AgSn (I4/m), (110) surface plane, 7.5 Å film | DFT (LDA) | density of states within about 0.2 eV of the Fermi level: 0.414 states/eV per atom
Cu6Al (R-3m), (10-11) surface, 11.2 Å film | DFT (r2SCAN) | density of states within about 0.2 eV of the Fermi level: 0.323 states/eV per atom
Ti5C4O (Immm) | DFT (LDA) | density of states within about 0.2 eV of the Fermi level: 0.270 states/eV per atom
Nb2WCN2 (P-6m2), (11-20) surface, 4.4 Å film | r2SCAN+SOC | density of states within about 0.2 eV of the Fermi level: 0.655 states/eV per atom
MgScNi (P-62m), (10-10) surface plane, 18.2 Å film | hybrid DFT (HSE06) | density of states within about 0.2 eV of the Fermi level: 0.620 states/eV per atom
SnMoS3Se (C2/m), two-dimensional (2D) nanosheet, 1 layer | rVV10 | density of states within about 0.2 eV of the Fermi level: 0.411 states/eV per atom
Fe3PtNi2 (Cmmm) | DFT-PBEsol | density of states within about 0.2 eV of the Fermi level: 0.625 states/eV per atom | spin polarisation near the Fermi level: -39.29 % | largest spin moment on one atom: 2.696 μB
HfV3C4 (R-3m), (11-20) surface, 7.5 Å film | r2SCAN+SOC | density of states within about 0.2 eV of the Fermi level: 0.442 states/eV per atom
Zr3Ru2NiGa3 (P-62m), (10-10) surface, 6.1 Å film | hybrid DFT (HSE06) | density of states within about 0.2 eV of the Fermi level: 0.443 states/eV per atom
Ti2WAl (P4/mmm), (110) surface plane, 4.6 Å film | r2SCAN+rVV10 | density of states within about 0.2 eV of the Fermi level: 1.127 states/eV per atom
BaAuGa (P213), (001) surface plane, 13.8 Å film | DFT (r2SCAN) | density of states within about 0.2 eV of the Fermi level: 0.447 states/eV per atom
TaPt (Pmma), (001) surface plane, 14.9 Å film | hybrid DFT (HSE06) | density of states within about 0.2 eV of the Fermi level: 0.615 states/eV per atom
TaVWSi6 (Fmm2), (100) surface plane, 9.1 Å film | DFT-PBEsol | density of states within about 0.2 eV of the Fermi level: 0.631 states/eV per atom
Co2NiAl (I-4m2) | mBEEF | density of states within about 0.2 eV of the Fermi level: 0.631 states/eV per atom | mean Fermi velocity: 3.328 10⁵ m/s | spin polarisation near the Fermi level: -51.82 % | largest spin moment on one atom: 1.782 μB
TaH2, (111) surface slab, about 10 Å thick, with Cl for the outermost H | DFT-PBEsol | density of states within about 0.2 eV of the Fermi level: 0.393 states/eV per atom
Hf6Sn2Ge (P-62m), (10-10) surface plane, 19.6 Å film | DFT (r2SCAN) | density of states within about 0.2 eV of the Fermi level: 0.594 states/eV per atom
HfTa5Mo4 (P4/mmm) | DFT (r2SCAN) | density of states within about 0.2 eV of the Fermi level: 0.889 states/eV per atom
Ag2Al (P4/nmm) | MS-PBEl (remark: doubtful) | density of states within about 0.2 eV of the Fermi level: 0.296 states/eV per atom
ZrSnS2Te2 (Pm), two-dimensional (2D) nanosheet, 3 layers | HSE06+D3(BJ) | density of states within about 0.2 eV of the Fermi level: 0.202 states/eV per atom
VRh3 (P63/mmc) | OFR2 | density of states within about 0.2 eV of the Fermi level: 0.635 states/eV per atom
Ba3In2Ge2 (Immm) | DFT (r2SCAN) | density of states within about 0.2 eV of the Fermi level: 0.365 states/eV per atom
Ti2NbCo, (110) surface slab, about 8 Å thick (on the ordered crystal's own axes), with Ir for the outermost Co | DFT-PBEsol | density of states within about 0.2 eV of the Fermi level: 1.090 states/eV per atom
ScIrCoGa (F-43m), (110) surface, 6.4 Å film | hybrid DFT (HSE06) (remark: doubtful: the cells may be in different spin or electronic states, so their differences needn't come from the stated change) | density of states within about 0.2 eV of the Fermi level: 0.440 states/eV per atom
Nb5WMn4 (P4/mmm), (101) surface plane, 9.0 Å film | DFT-PBEsol | density of states within about 0.2 eV of the Fermi level: 0.818 states/eV per atom | spin polarisation near the Fermi level: -5.34 % | largest spin moment on one atom: 3.549 μB